Relaxed structures from a DFT study of interstitial O at the Si core of the basal 90° Shockley partial in SiC (P63mc)

They can include metastable forms and reference structures, such as a clean host or a free molecule. Learned potentials proposed many of the starting structures, and made any amorphous part.

The defect in the dipole's cell (C448OSi448, charge +1, net moment 1 μB), relaxed in r2SCAN:
897
Lattice="19.5527 -20.1928 -1.5565 17.7566 20.1928 1.5522 0 0 12.3107" pbc="T T T"
Si 8.974 -2.387 -0.185
C 8.89 -5.506 -0.063
C 17.598 -17.963 -0.003
Si 19.387 -17.339 -0.002
C 19.464 -15.447 -0.006
Si 15.948 -14.79 -0.009
Si 21.252 -14.821 -0.009
C 15.973 -12.903 -0.01
C 21.287 -12.919 -0.012
Si 14.209 -12.272 -0.01
Si 19.517 -12.286 -0.01
Si 24.855 -12.309 -0.019
C 14.205 -10.402 -0.012
C 19.522 -10.394 -0.01
C 24.866 -10.396 -0.014
Si 12.429 -9.791 -0.015
Si 17.743 -9.764 -0.01
Si 23.084 -9.756 -0.012
Si 28.434 -9.76 -0.016
C 12.411 -7.919 -0.02
C 17.719 -7.872 -0.01
C 23.075 -7.844 -0.01
C 28.443 -7.828 -0.01
Si 8.883 -7.355 -0.036
Si 14.17 -7.283 -0.012
Si 19.488 -7.241 -0.009
Si 24.856 -7.201 -0.01
Si 30.236 -7.204 -0.016
C 14.128 -5.407 -0.009
C 19.433 -5.351 -0.008
C 24.825 -5.287 -0.005
C 30.264 -5.283 -0.018
Si 10.644 -4.888 -0.019
Si 5.411 -4.814 -0.021
Si 15.871 -4.749 -0.007
Si 21.196 -4.708 -0.009
Si 32.091 -4.695 -0.009
Si 26.614 -4.631 0.026
C 10.652 -3.058 -0.009
C 5.494 -2.928 -0.018
C 15.77 -2.858 0
C 21.078 -2.811 -0.011
C 32.183 -2.792 -0.01
Si 13.985 -2.254 0.003
Si 3.795 -2.239 0.012
Si 19.256 -2.198 -0.005
Si 24.634 -2.124 0.013
Si 30.407 -2.109 -0.015
C 13.78 -0.367 0.027
C 19.044 -0.313 -0.001
C 24.216 -0.257 -0.01
C 36.026 -0.302 0.003
C 30.815 -0.224 0.017
Si 32.609 0.37 0.028
C 26.549 -2.699 0.081
C 4.06 -0.346 0.074
Si 5.937 0.243 0.124
Si 11.987 0.229 0.07
Si 9.405 0.204 1.202
C 8.073 -3.03 1.363
C 8.968 2.095 1.413
C 20.243 -17.979 1.54
C 22.126 -15.465 1.532
C 16.811 -15.432 1.53
Si 18.591 -14.806 1.53
Si 23.925 -14.85 1.523
C 13.327 -12.884 1.528
C 18.626 -12.911 1.528
C 23.956 -12.937 1.522
Si 16.86 -12.28 1.528
Si 22.182 -12.294 1.527
C 11.549 -10.414 1.525
C 16.86 -10.398 1.527
C 22.192 -10.393 1.527
C 27.541 -10.406 1.522
Si 9.772 -9.81 1.522
Si 15.085 -9.776 1.527
Si 20.409 -9.761 1.529
Si 25.761 -9.754 1.525
C 9.764 -7.946 1.51
C 15.062 -7.894 1.526
C 20.39 -7.861 1.529
C 25.763 -7.83 1.528
Si 11.528 -7.327 1.525
Si 16.822 -7.257 1.529
Si 22.165 -7.227 1.529
Si 27.55 -7.189 1.533
C 6.258 -5.458 1.516
C 11.508 -5.466 1.529
C 16.769 -5.372 1.531
C 22.115 -5.331 1.53
C 27.558 -5.266 1.543
Si 8.03 -4.878 1.457
Si 13.24 -4.788 1.529
Si 18.522 -4.727 1.531
Si 23.887 -4.68 1.532
Si 29.387 -4.653 1.533
C 2.894 -2.872 1.543
C 13.165 -2.898 1.541
C 18.406 -2.834 1.534
C 23.767 -2.783 1.535
C 29.455 -2.745 1.536
Si 6.375 -2.359 1.527
Si 11.394 -2.312 1.526
Si 16.603 -2.217 1.541
Si 21.925 -2.179 1.534
Si 33.138 -2.179 1.539
C 21.667 -0.296 1.541
C 33.421 -0.287 1.546
Si 19.871 0.329 1.544
Si 35.204 0.337 1.549
Si 29.965 0.412 1.529
Si 25.023 0.522 1.451
C 14.377 2.178 1.55
C 19.716 2.221 1.542
C 24.927 2.358 1.539
Si 5.188 2.797 1.546
Si 10.751 2.758 1.515
Si 16.146 2.823 1.545
Si 21.456 2.87 1.541
Si 31.876 2.901 1.547
C 5.253 4.699 1.537
C 10.688 4.661 1.53
C 16.064 4.713 1.541
C 21.391 4.751 1.543
C 31.927 4.783 1.544
Si 7.06 5.309 1.509
Si 12.468 5.317 1.539
Si 17.833 5.357 1.541
Si 23.141 5.403 1.548
Si 28.426 5.456 1.546
C 7.08 7.232 1.527
C 12.444 7.228 1.54
C 17.796 7.252 1.542
C 23.117 7.279 1.544
C 28.425 7.317 1.541
Si 10.655 7.855 1.537
Si 16.011 7.871 1.542
Si 21.339 7.887 1.542
Si 26.65 7.913 1.544
C 10.659 9.775 1.542
C 16.007 9.766 1.544
C 21.329 9.764 1.541
C 26.644 9.772 1.536
Si 14.23 10.403 1.544
Si 19.558 10.396 1.543
Si 24.867 10.381 1.538
C 24.866 12.248 1.534
C 14.253 12.31 1.547
C 19.573 12.286 1.545
Si 16.043 12.929 1.547
Si 21.349 12.898 1.542
C 21.392 14.779 1.544
Si 27.649 -2.097 1.572
C 11.153 -0.422 1.592
C 1.354 -0.317 1.557
C 16.383 -0.331 1.558
C 28.106 -0.219 1.606
Si 3.161 0.303 1.571
Si 14.562 0.285 1.583
C 3.36 2.195 1.554
C 30.09 2.296 1.553
Si 26.676 2.966 1.577
C 26.668 4.825 1.558
C 16.1 14.823 1.551
Si 17.897 15.448 1.551
C 18.013 17.345 1.558
Si 16.268 17.994 1.558
C 6.748 -0.524 1.759
C 8.279 -0.528 2.472
Si 8.809 -2.359 2.906
Si 8.883 -7.342 3.044
C 8.879 -5.482 3.02
Si 10.617 -4.833 3.049
Si 24.673 -2.132 3.044
C 24.385 -0.248 3.018
C 30.815 -0.249 3.029
Si 7.944 2.72 2.972
C 7.956 4.643 3.026
C 17.581 -17.964 3.071
Si 19.376 -17.34 3.073
C 19.457 -15.448 3.07
Si 15.953 -14.782 3.069
Si 21.247 -14.821 3.068
C 15.978 -12.899 3.068
C 21.284 -12.919 3.065
Si 14.21 -12.277 3.069
Si 19.514 -12.287 3.067
Si 24.858 -12.311 3.058
C 14.207 -10.406 3.067
C 19.521 -10.395 3.067
C 24.868 -10.397 3.063
Si 12.432 -9.797 3.064
Si 17.742 -9.767 3.067
Si 23.086 -9.756 3.066
Si 28.434 -9.76 3.064
C 12.417 -7.929 3.059
C 17.718 -7.875 3.068
C 23.076 -7.844 3.067
C 28.443 -7.828 3.073
Si 14.171 -7.285 3.063
Si 19.486 -7.243 3.068
Si 24.858 -7.201 3.067
Si 30.236 -7.205 3.075
C 14.131 -5.408 3.064
C 19.431 -5.353 3.07
C 24.831 -5.287 3.067
C 30.264 -5.284 3.085
Si 5.412 -4.819 3.065
Si 15.87 -4.747 3.07
Si 21.194 -4.711 3.07
Si 32.092 -4.698 3.077
Si 26.622 -4.621 3.069
C 5.499 -2.942 3.074
C 10.575 -2.938 3.056
C 15.765 -2.854 3.077
C 21.071 -2.818 3.071
C 32.186 -2.799 3.083
C 26.572 -2.68 3.063
Si 3.79 -2.249 3.083
Si 13.975 -2.248 3.085
Si 19.252 -2.201 3.074
Si 30.415 -2.116 3.077
C 3.978 -0.35 3.113
C 13.693 -0.366 3.139
C 19.031 -0.316 3.075
C 36.025 -0.303 3.095
Si 5.771 0.24 3.148
Si 0.523 0.321 3.104
Si 17.233 0.311 3.086
Si 22.522 0.361 3.056
Si 32.576 0.362 3.065
C 6.073 2.131 3.069
C 11.66 2.12 3.086
C 17.063 2.205 3.081
C 22.353 2.246 3.077
C 32.715 2.255 3.081
C 27.53 2.375 3.129
Si 2.498 2.832 3.097
Si 13.448 2.783 3.089
Si 18.815 2.846 3.078
Si 24.072 2.923 3.099
Si 34.496 2.873 3.082
Si 29.281 3.002 3.091
C 13.375 4.683 3.08
C 18.736 4.731 3.079
C 24.032 4.791 3.091
C 29.302 4.849 3.08
Si 9.76 5.28 3.065
Si 15.153 5.337 3.081
Si 20.494 5.376 3.08
Si 25.785 5.435 3.096
Si 31.074 5.438 3.083
C 9.759 7.21 3.075
C 15.121 7.24 3.081
C 20.461 7.262 3.08
C 25.771 7.301 3.085
Si 7.98 7.864 3.069
Si 13.332 7.862 3.081
Si 18.68 7.879 3.08
Si 23.994 7.901 3.082
Si 29.311 7.917 3.081
C 13.332 9.769 3.083
C 18.672 9.765 3.081
C 23.984 9.766 3.078
Si 11.554 10.42 3.081
Si 16.899 10.399 3.083
Si 22.212 10.389 3.08
C 11.57 12.346 3.086
C 16.92 12.298 3.086
C 22.218 12.268 3.08
Si 13.37 12.95 3.086
Si 18.702 12.917 3.085
Si 23.991 12.867 3.073
C 18.757 14.807 3.089
C 13.417 14.851 3.089
Si 20.543 15.426 3.086
Si 15.23 15.464 3.091
C 15.342 17.362 3.095
Si 18.919 17.979 3.099
Si 11.816 0.22 3.187
Si 27.861 0.567 3.392
Si 8.341 0.213 4.294
C 8.059 -3.009 4.496
Si 29.958 0.534 4.476
C 8.797 2.082 4.503
C 20.238 -17.978 4.61
C 22.124 -15.463 4.605
C 16.807 -15.434 4.609
Si 18.589 -14.808 4.609
Si 23.924 -14.848 4.597
C 13.323 -12.892 4.607
C 18.625 -12.913 4.607
C 23.956 -12.937 4.597
Si 16.859 -12.28 4.608
Si 22.181 -12.294 4.603
C 11.549 -10.415 4.603
C 16.86 -10.398 4.607
C 22.192 -10.393 4.604
C 27.54 -10.408 4.599
Si 9.773 -9.811 4.596
Si 15.084 -9.775 4.605
Si 20.41 -9.761 4.606
Si 25.761 -9.754 4.602
C 9.765 -7.949 4.583
C 15.061 -7.893 4.604
C 20.392 -7.86 4.607
C 25.761 -7.828 4.607
Si 11.527 -7.324 4.589
Si 16.821 -7.257 4.606
Si 22.168 -7.225 4.606
Si 27.544 -7.18 4.611
C 6.259 -5.465 4.597
C 11.506 -5.461 4.582
C 16.768 -5.372 4.609
C 22.122 -5.326 4.607
C 27.534 -5.241 4.621
Si 8.022 -4.87 4.556
Si 13.246 -4.799 4.603
Si 18.52 -4.728 4.609
Si 23.899 -4.674 4.606
Si 29.339 -4.606 4.61
C 2.897 -2.867 4.624
C 13.18 -2.919 4.613
C 18.403 -2.835 4.612
C 23.803 -2.77 4.597
C 29.337 -2.629 4.609
Si 11.413 -2.365 4.626
Si 6.379 -2.3 4.61
Si 16.603 -2.218 4.616
Si 21.938 -2.177 4.602
Si 33.132 -2.175 4.616
C 1.372 -0.318 4.65
C 16.394 -0.332 4.623
C 21.676 -0.296 4.582
C 33.36 -0.282 4.62
Si 14.586 0.287 4.64
Si 19.872 0.328 4.602
Si 35.168 0.338 4.626
Si 25.105 0.385 4.604
C 3.375 2.189 4.638
C 14.392 2.181 4.622
C 19.714 2.221 4.614
C 24.957 2.28 4.628
C 30.137 2.382 4.62
Si 10.682 2.685 4.599
Si 5.209 2.783 4.63
Si 16.153 2.826 4.62
Si 21.454 2.868 4.614
Si 31.893 2.935 4.621
C 10.655 4.621 4.61
C 5.26 4.688 4.617
C 16.068 4.715 4.618
C 21.39 4.751 4.617
C 26.664 4.826 4.641
C 31.941 4.805 4.62
Si 7.067 5.295 4.588
Si 12.451 5.297 4.616
Si 17.835 5.359 4.618
Si 23.138 5.414 4.62
Si 28.427 5.446 4.63
C 7.082 7.224 4.604
C 12.436 7.218 4.618
C 17.797 7.253 4.619
C 23.115 7.286 4.619
C 28.426 7.311 4.622
Si 10.653 7.856 4.614
Si 16.012 7.872 4.619
Si 21.338 7.89 4.619
Si 26.651 7.911 4.622
C 10.658 9.775 4.619
C 16.007 9.766 4.621
C 21.328 9.766 4.619
C 26.643 9.769 4.613
Si 14.23 10.405 4.622
Si 19.557 10.396 4.621
Si 24.869 10.383 4.615
C 14.253 12.313 4.625
C 19.572 12.286 4.623
C 24.868 12.252 4.611
Si 16.043 12.93 4.625
Si 21.348 12.897 4.62
C 16.1 14.824 4.629
C 21.391 14.777 4.623
Si 17.898 15.449 4.629
C 18.012 17.348 4.637
Si 16.265 17.993 4.638
Si 27.381 -2.069 4.661
C 6.597 -0.404 4.689
Si 3.19 0.298 4.672
Si 26.669 2.968 4.663
C 11.023 -0.535 4.836
C 26.889 -0.232 4.774
C 9.482 -0.556 5.513
Si 8.975 -2.387 5.971
C 17.589 -17.964 6.143
Si 19.382 -17.34 6.148
C 19.461 -15.448 6.146
Si 15.946 -14.792 6.147
Si 21.25 -14.822 6.145
C 15.972 -12.904 6.146
C 21.287 -12.92 6.143
Si 14.207 -12.276 6.145
Si 19.516 -12.286 6.144
Si 24.855 -12.309 6.136
C 14.204 -10.404 6.143
C 19.522 -10.395 6.144
C 24.866 -10.397 6.141
Si 12.429 -9.792 6.141
Si 17.743 -9.764 6.144
Si 23.085 -9.756 6.143
Si 28.434 -9.761 6.139
C 12.411 -7.919 6.136
C 17.719 -7.873 6.144
C 23.075 -7.844 6.145
C 28.443 -7.83 6.144
Si 8.883 -7.355 6.119
Si 14.169 -7.283 6.143
Si 19.487 -7.242 6.145
Si 24.857 -7.201 6.146
Si 30.235 -7.205 6.139
C 8.89 -5.507 6.092
C 14.128 -5.407 6.146
C 19.432 -5.352 6.147
C 30.261 -5.285 6.137
Si 10.644 -4.888 6.136
Si 5.411 -4.814 6.135
Si 15.871 -4.749 6.149
Si 21.195 -4.709 6.145
Si 32.083 -4.689 6.147
C 10.653 -3.058 6.146
C 5.494 -2.928 6.138
C 21.075 -2.814 6.141
C 32.163 -2.781 6.145
Si 19.254 -2.199 6.147
Si 30.374 -2.109 6.135
C 19.036 -0.314 6.148
C 24.219 -0.264 6.1
C 30.627 -0.215 6.101
Si 22.469 0.351 6.127
Si 32.496 0.374 6.133
C 11.687 2.121 6.142
C 22.339 2.246 6.148
Si 7.955 2.723 6.091
Si 24.056 2.936 6.147
C 7.96 4.646 6.126
Si 9.76 5.284 6.144
Si 7.979 7.864 6.146
C 24.827 -5.286 6.15
Si 26.616 -4.623 6.18
C 15.77 -2.858 6.156
C 26.56 -2.682 6.234
Si 13.984 -2.254 6.158
Si 3.796 -2.239 6.168
Si 24.632 -2.121 6.164
C 13.78 -0.367 6.183
C 4.062 -0.346 6.23
C 36.016 -0.304 6.157
Si 11.987 0.229 6.226
Si 0.509 0.323 6.172
Si 17.226 0.311 6.163
C 6.104 2.14 6.185
C 17.06 2.204 6.16
C 27.514 2.347 6.219
C 32.701 2.257 6.159
Si 2.493 2.834 6.169
Si 13.461 2.795 6.153
Si 18.814 2.843 6.155
Si 29.269 2.946 6.173
Si 34.489 2.869 6.161
C 13.38 4.689 6.155
C 18.736 4.73 6.156
C 24.025 4.801 6.152
C 29.294 4.815 6.168
Si 15.157 5.34 6.156
Si 20.494 5.375 6.156
Si 25.78 5.441 6.172
Si 31.066 5.425 6.161
C 9.76 7.213 6.152
C 15.123 7.242 6.157
C 20.461 7.262 6.157
C 25.769 7.305 6.163
Si 13.333 7.861 6.156
Si 18.68 7.879 6.158
Si 23.993 7.902 6.158
Si 29.311 7.917 6.16
C 13.334 9.767 6.159
C 18.672 9.765 6.16
C 23.984 9.767 6.155
Si 11.556 10.416 6.159
Si 16.898 10.399 6.161
Si 22.211 10.389 6.157
C 11.575 12.335 6.163
C 16.92 12.298 6.164
C 22.218 12.268 6.158
Si 13.371 12.949 6.166
Si 18.702 12.918 6.163
Si 23.992 12.864 6.152
C 18.757 14.808 6.167
C 13.419 14.85 6.17
Si 20.543 15.429 6.165
Si 15.229 15.466 6.169
C 15.338 17.366 6.174
Si 18.921 17.979 6.179
Si 5.938 0.243 6.28
Si 27.164 0.533 6.514
Si 9.405 0.204 7.357
C 8.073 -3.03 7.518
Si 8.03 -4.878 7.612
Si 25.043 0.538 7.555
C 8.968 2.095 7.569
C 20.241 -17.979 7.691
C 22.125 -15.465 7.686
C 16.816 -15.428 7.685
Si 18.595 -14.804 7.684
Si 23.925 -14.85 7.678
C 13.324 -12.887 7.684
C 18.627 -12.91 7.683
C 23.956 -12.938 7.677
Si 16.862 -12.277 7.682
Si 22.182 -12.294 7.681
C 11.549 -10.414 7.681
C 16.861 -10.396 7.682
C 22.192 -10.393 7.682
C 27.541 -10.407 7.677
Si 9.772 -9.809 7.677
Si 15.085 -9.776 7.682
Si 20.409 -9.761 7.683
Si 25.761 -9.755 7.68
C 9.764 -7.946 7.666
C 15.062 -7.894 7.681
C 20.389 -7.862 7.684
C 25.762 -7.831 7.684
Si 11.529 -7.326 7.68
Si 16.822 -7.257 7.684
Si 22.164 -7.227 7.684
Si 27.55 -7.192 7.686
C 6.258 -5.458 7.671
C 11.508 -5.466 7.684
C 16.77 -5.372 7.687
C 22.113 -5.331 7.685
C 27.557 -5.27 7.695
Si 13.24 -4.788 7.684
Si 18.522 -4.727 7.686
Si 23.884 -4.68 7.685
Si 29.386 -4.657 7.692
C 2.893 -2.872 7.698
C 13.166 -2.897 7.697
C 18.407 -2.833 7.689
C 23.76 -2.785 7.683
C 29.454 -2.752 7.697
Si 6.375 -2.359 7.682
Si 11.394 -2.312 7.681
Si 16.604 -2.217 7.696
Si 21.921 -2.177 7.682
Si 33.119 -2.175 7.689
C 11.154 -0.422 7.747
C 1.353 -0.317 7.709
C 16.385 -0.331 7.714
C 21.656 -0.295 7.671
C 33.362 -0.28 7.663
Si 3.16 0.303 7.725
Si 14.563 0.285 7.738
Si 19.867 0.329 7.688
Si 35.173 0.339 7.685
Si 29.924 0.41 7.706
C 3.36 2.194 7.708
C 14.378 2.178 7.705
C 19.712 2.221 7.692
C 30.09 2.29 7.712
C 24.903 2.389 7.7
Si 5.188 2.797 7.701
Si 10.752 2.758 7.671
Si 16.147 2.823 7.7
Si 21.452 2.869 7.688
Si 31.869 2.899 7.702
Si 26.655 2.994 7.74
C 5.252 4.698 7.691
C 10.688 4.661 7.686
C 16.065 4.713 7.697
C 21.39 4.751 7.695
C 26.663 4.843 7.723
C 31.924 4.78 7.701
Si 7.059 5.309 7.664
Si 12.468 5.317 7.694
Si 17.833 5.357 7.696
Si 23.138 5.408 7.698
Si 28.427 5.451 7.704
C 7.079 7.231 7.682
C 12.444 7.228 7.696
C 17.797 7.252 7.697
C 23.116 7.283 7.697
C 28.427 7.314 7.699
Si 10.655 7.855 7.693
Si 16.011 7.871 7.698
Si 21.338 7.889 7.696
Si 26.651 7.914 7.7
C 10.659 9.775 7.697
C 16.007 9.766 7.699
C 21.328 9.765 7.696
C 26.644 9.772 7.691
Si 14.23 10.403 7.7
Si 19.558 10.396 7.698
Si 24.867 10.381 7.693
C 24.866 12.247 7.69
C 14.252 12.311 7.704
C 19.573 12.286 7.7
Si 16.042 12.93 7.703
Si 21.349 12.898 7.697
C 16.098 14.825 7.707
C 21.392 14.779 7.699
Si 17.896 15.449 7.707
C 18.009 17.346 7.714
Si 16.262 17.994 7.712
Si 27.653 -2.114 7.752
C 6.749 -0.524 7.915
C 28.15 -0.244 7.903
C 8.279 -0.528 8.628
Si 8.809 -2.359 9.061
C 24.317 -0.236 9.127
Si 7.944 2.72 9.128
C 17.591 -17.96 9.226
Si 19.383 -17.337 9.228
C 19.461 -15.445 9.225
Si 15.968 -14.768 9.225
Si 21.249 -14.82 9.223
C 15.983 -12.89 9.224
C 21.286 -12.918 9.221
Si 14.212 -12.276 9.223
Si 19.516 -12.285 9.223
Si 24.857 -12.311 9.214
C 14.207 -10.405 9.221
C 19.521 -10.394 9.223
C 24.868 -10.398 9.219
Si 12.432 -9.796 9.219
Si 17.743 -9.765 9.222
Si 23.084 -9.757 9.221
Si 28.434 -9.76 9.219
C 12.417 -7.929 9.214
C 17.719 -7.873 9.223
C 23.074 -7.846 9.223
C 28.443 -7.829 9.228
Si 8.883 -7.342 9.2
Si 14.172 -7.284 9.218
Si 19.487 -7.242 9.223
Si 24.855 -7.204 9.223
Si 30.236 -7.205 9.232
C 8.879 -5.482 9.175
C 14.131 -5.408 9.219
C 19.431 -5.351 9.226
C 24.824 -5.293 9.222
C 30.263 -5.284 9.243
Si 5.412 -4.819 9.22
Si 10.617 -4.833 9.204
Si 15.871 -4.747 9.226
Si 21.194 -4.709 9.225
Si 32.089 -4.694 9.234
Si 26.613 -4.638 9.219
C 5.499 -2.942 9.229
C 10.575 -2.938 9.211
C 15.767 -2.854 9.233
C 21.074 -2.814 9.226
C 32.18 -2.792 9.243
C 26.547 -2.712 9.202
Si 3.79 -2.248 9.237
Si 13.976 -2.248 9.24
Si 19.254 -2.199 9.229
Si 24.652 -2.117 9.19
Si 30.406 -2.107 9.248
C 19.038 -0.314 9.229
C 36.013 -0.301 9.233
C 30.808 -0.22 9.215
Si 17.237 0.312 9.242
Si 22.499 0.362 9.183
Si 32.595 0.372 9.211
C 6.072 2.131 9.224
C 11.66 2.12 9.241
C 17.063 2.205 9.237
C 22.334 2.25 9.228
C 32.731 2.264 9.234
Si 2.497 2.832 9.25
Si 13.449 2.783 9.245
Si 18.815 2.845 9.232
Si 24.046 2.939 9.242
Si 34.508 2.877 9.234
Si 29.292 2.973 9.25
C 7.956 4.643 9.182
C 13.375 4.682 9.235
C 18.737 4.731 9.234
C 24.022 4.804 9.247
C 29.298 4.828 9.244
Si 9.76 5.28 9.22
Si 15.154 5.337 9.237
Si 20.494 5.376 9.234
Si 31.073 5.434 9.24
C 9.759 7.21 9.23
C 15.121 7.24 9.236
C 20.462 7.263 9.235
C 25.767 7.31 9.241
Si 7.979 7.864 9.225
Si 13.332 7.862 9.237
Si 18.681 7.879 9.236
Si 23.99 7.904 9.237
Si 29.31 7.918 9.237
C 13.332 9.769 9.238
C 18.672 9.765 9.237
C 23.983 9.768 9.233
Si 11.554 10.42 9.237
Si 16.899 10.4 9.238
Si 22.21 10.39 9.235
C 11.569 12.347 9.241
C 16.92 12.298 9.241
C 22.218 12.269 9.235
Si 18.702 12.918 9.24
Si 23.991 12.867 9.228
Si 13.368 12.953 9.241
C 18.757 14.807 9.244
C 13.413 14.856 9.244
Si 20.543 15.426 9.241
Si 15.226 15.467 9.246
C 15.33 17.368 9.249
C 3.978 -0.35 9.268
C 13.695 -0.366 9.295
Si 5.77 0.24 9.303
Si 11.817 0.22 9.343
Si 0.517 0.323 9.251
C 27.519 2.349 9.29
Si 25.774 5.449 9.252
Si 18.918 17.979 9.253
Si 27.62 0.522 9.522
Si 8.341 0.213 10.449
C 9.765 -7.948 10.738
Si 11.527 -7.324 10.744
C 11.507 -5.46 10.737
Si 8.022 -4.87 10.711
C 8.059 -3.009 10.651
C 21.687 -0.289 10.743
Si 24.957 0.396 10.738
C 8.797 2.082 10.659
Si 7.067 5.295 10.743
C 20.241 -17.977 10.767
C 22.125 -15.462 10.761
C 16.818 -15.428 10.765
Si 18.596 -14.804 10.766
Si 23.925 -14.848 10.753
C 13.324 -12.887 10.763
C 18.628 -12.91 10.763
C 23.956 -12.936 10.753
Si 16.862 -12.276 10.764
Si 22.182 -12.294 10.759
C 11.549 -10.414 10.757
C 16.861 -10.395 10.763
C 22.192 -10.393 10.76
C 27.54 -10.408 10.755
Si 9.773 -9.81 10.752
Si 15.085 -9.774 10.76
Si 20.41 -9.76 10.761
Si 25.761 -9.754 10.758
C 15.061 -7.892 10.759
C 20.392 -7.859 10.762
C 25.76 -7.829 10.762
Si 16.822 -7.256 10.762
Si 22.168 -7.224 10.762
Si 27.545 -7.181 10.766
C 6.259 -5.464 10.753
C 16.769 -5.371 10.764
C 22.122 -5.324 10.763
C 27.533 -5.242 10.775
Si 13.246 -4.799 10.758
Si 18.522 -4.727 10.765
Si 23.898 -4.671 10.76
Si 29.34 -4.602 10.769
C 2.896 -2.866 10.778
C 13.18 -2.919 10.768
C 18.406 -2.834 10.768
C 23.802 -2.761 10.755
C 29.328 -2.619 10.774
Si 11.414 -2.365 10.781
Si 6.379 -2.3 10.765
Si 16.605 -2.217 10.772
Si 21.938 -2.173 10.759
Si 33.142 -2.175 10.771
Si 27.319 -2.098 10.798
C 6.596 -0.403 10.844
C 1.368 -0.317 10.8
C 16.398 -0.331 10.779
C 26.599 -0.32 10.834
C 33.388 -0.277 10.771
Si 3.188 0.298 10.825
Si 14.588 0.287 10.795
Si 19.876 0.33 10.762
O 28.707 0.316 10.841
Si 35.187 0.341 10.776
Si 30.294 0.578 10.78
C 3.374 2.189 10.792
C 14.393 2.181 10.778
C 19.71 2.221 10.772
C 24.925 2.291 10.773
C 30.207 2.41 10.784
Si 10.682 2.685 10.754
Si 5.208 2.783 10.784
Si 16.155 2.826 10.776
Si 21.448 2.869 10.769
Si 26.644 2.981 10.804
Si 31.946 2.971 10.78
C 10.655 4.621 10.765
C 5.26 4.689 10.772
C 16.069 4.715 10.774
C 21.388 4.751 10.774
C 26.654 4.832 10.79
C 31.96 4.827 10.779
Si 12.451 5.297 10.771
Si 17.836 5.358 10.774
Si 23.134 5.417 10.779
Si 28.423 5.446 10.783
C 7.082 7.224 10.76
C 12.436 7.217 10.773
C 17.798 7.252 10.775
C 23.113 7.288 10.777
C 28.425 7.31 10.776
Si 10.653 7.856 10.77
Si 16.012 7.871 10.775
Si 21.337 7.891 10.775
Si 26.649 7.913 10.778
C 10.658 9.775 10.774
C 16.007 9.766 10.776
C 21.327 9.766 10.774
C 26.643 9.771 10.769
Si 14.23 10.405 10.776
Si 19.557 10.396 10.776
Si 24.868 10.383 10.771
C 14.253 12.313 10.779
C 19.572 12.286 10.778
C 24.867 12.252 10.767
Si 16.043 12.93 10.779
Si 21.348 12.897 10.776
C 16.099 14.826 10.782
C 21.391 14.778 10.778
Si 17.897 15.45 10.783
C 18.01 17.349 10.79
Si 16.262 17.995 10.788
C 11.023 -0.535 10.991
C 9.482 -0.556 11.669
Si 7.955 2.724 12.246
Si 0.514 0.324 12.328
Si 17.229 0.312 12.321
Si 22.455 0.361 12.31
Si 27.399 0.522 12.343
C 6.103 2.141 12.34
C 11.687 2.121 12.297
C 17.061 2.204 12.318
C 22.334 2.25 12.31
C 32.734 2.263 12.323
C 27.518 2.359 12.332
Si 2.495 2.835 12.325
Si 13.461 2.795 12.308
Si 18.815 2.843 12.314
Si 24.053 2.934 12.301
Si 34.512 2.877 12.323
Si 29.289 2.965 12.322
C 7.96 4.646 12.281
C 13.38 4.689 12.31
C 18.736 4.73 12.314
C 24.025 4.797 12.314
C 29.298 4.824 12.319
Si 9.76 5.284 12.3
Si 15.157 5.34 12.311
Si 20.494 5.375 12.314
Si 25.779 5.439 12.329
Si 31.072 5.434 12.317
C 9.76 7.213 12.307
C 15.123 7.241 12.313
C 20.461 7.262 12.314
C 25.769 7.304 12.319
Si 7.979 7.864 12.302
Si 13.333 7.861 12.311
Si 18.68 7.879 12.314
Si 23.992 7.902 12.316
Si 29.31 7.919 12.314
C 13.334 9.767 12.313
C 18.672 9.765 12.315
C 23.984 9.767 12.311
Si 11.556 10.416 12.314
Si 16.898 10.399 12.316
Si 22.211 10.389 12.313
C 11.576 12.335 12.319
C 16.92 12.298 12.318
C 22.218 12.268 12.313
Si 13.372 12.948 12.319
Si 18.702 12.918 12.317
Si 23.992 12.864 12.308
C 13.422 14.849 12.323
C 18.757 14.808 12.321
Si 20.543 15.429 12.319
Si 15.231 15.465 12.324
C 15.345 17.365 12.328
Si 18.92 17.98 12.333
